Calculated properties

Sr(OH)2·H2O (Pc)
functional: r2SCAN+rVV10
lowest optical vibration at Γ: 50 cm⁻¹
highest vibration at Γ, with the longitudinal shift: 3748 cm⁻¹